DFT results

Task: estimate the r²SCAN+rVV10 result for titanium replacing tin (Ti_Sn) in α-SnO [P4/nmm] (remark: the spin is unsure).
Answer: number of singly occupied orbitals in the +1 charge state 1 and m_loc(Ti), q = +1, PAW-sphere projection 0.69 Bohr magnetons